DFT results

r²SCAN gives orthorhombic GaNb3O9 in Pmc2_1 a magnetization M of 0.00 Bohr magnetons per atom.
HSE predicts that chalcopyrite CuBS2 has a magnetization M of 0.00 Bohr magnetons per atom.
HSE gives tetragonal RbAg7Ta4Nb4O24 in I4mm a magnetization M of 0.00 Bohr magnetons per atom.
HSE predicts that orthorhombic K2ZnGeO4 in Pca2_1 has a magnetization M of 0.00 Bohr magnetons per atom.